Calculated properties

Formula; Space group; Case; Functional; Result
B6CdO18Sr6Zr; R-3; absolute temperature 300 K; DFT-r2SCAN; "a-axis phonon thermal conductivity κ_ph 1.4 W/(m K); κ_lat (b axis) 1.4 W/(m K); c-axis lattice thermal conductivity 1.6 W/(m K)"
CoInO5Sr2; Cmc21; absolute temperature 600 K; r2SCAN+U; "a-axis phonon thermal conductivity κ_ph 2.4 W/(m K); κ_lat (b axis) 1.4 W/(m K); c-axis lattice thermal conductivity 1.4 W/(m K)"
FMn5O9; P1; absolute temperature 600 K; r2SCAN+U+rVV10; "κ_L 16 W/(m K); κ_lat without phonon-isotope scattering 16 W/(m K); κ_L at 100 nm grain size 11 W/(m K); thermal diffusivity of the lattice 4.4 mm²/s; constant-volume heat capacity 3.52 MJ/(m³ K); heat-capacity-weighted anharmonic linewidth (% of frequency) 1.4"
melilite-type Ba2Ge2OS6Zn; -; absolute temperature 600 K; DFT-r2SCAN; "κ_L 1.1 W/(m K); κ_lat without phonon-isotope scattering 1.1 W/(m K); κ_L at 100 nm grain size 0.83 W/(m K); thermal diffusivity of the lattice 0.68 mm²/s; constant-volume heat capacity 1.60 MJ/(m³ K); heat-capacity-weighted anharmonic linewidth (% of frequency) 5.3"
Rh(SO4)F; P-1; at 600 K; DFT-r2SCAN; "a-axis phonon thermal conductivity κ_ph 2.6 W/(m K); κ_lat (b axis) 3.7 W/(m K); c-axis lattice thermal conductivity 2.9 W/(m K)"
CuF6Pt; Cc; absolute temperature 300 K; DFT-r2SCAN; "a-axis phonon thermal conductivity κ_ph 3.0 W/(m K); κ_lat (b axis) 3.0 W/(m K); c-axis lattice thermal conductivity 2.9 W/(m K)"
Ba4F2O3; C2/m; absolute temperature 300 K; DFT-r2SCAN; "κ_L 1.6 W/(m K); κ_lat without phonon-isotope scattering 1.6 W/(m K); κ_L at 100 nm grain size 1.3 W/(m K); thermal diffusivity of the lattice 0.96 mm²/s; constant-volume heat capacity 1.65 MJ/(m³ K); heat-capacity-weighted anharmonic linewidth (% of frequency) 6.9"
Cs2F6MnNa; C2/m; absolute temperature 300 K; r2SCAN+U; "κ_L 1.0 W/(m K); κ_lat without phonon-isotope scattering 1.0 W/(m K); κ_L at 100 nm grain size 0.88 W/(m K); thermal diffusivity of the lattice 0.47 mm²/s; constant-volume heat capacity 2.15 MJ/(m³ K); heat-capacity-weighted anharmonic linewidth (% of frequency) 5.4"